- m-HfO2, (Ca_Hf + V_O) complex, charge -2, on the O site with 3 Hf at 2.04 to 2.14 Å, atom: Ca with 6 O at 2.20 to 2.46 Å, part of the defect: PBEsol ΔSCF on r2SCAN geometries (remark: such values missed their lab check, which had only other elements) Ca 2p XPS chemical shift vs. Ca on the Hf site (q = -2) -0.22 eV